formula; symmetry; method; result
LaSiBr; No. 164; LDA; "density 5.26 g/cm³; states at Fermi level 0.29 per eV per atom"
1T-RhTe2; -; r2SCAN+rVV10; exfoliation energy 44.4 meV/Å²